Calculated properties

gas-phase protolytic ligand exchange between WCl6 and CH3C(O)OH forming W(CH3C(O)O)Cl5 and HCl was studied in PBE0-D3(BJ)//ωB97X-D3(BJ) (remark: the same calculation in ωB97M-V missed its lab check on activation energies; part of the path wasn't followed, so the barrier may be higher), where its activation enthalpy at 298 K (from separated reactants, singlet path) equals 78.4 kJ/mol.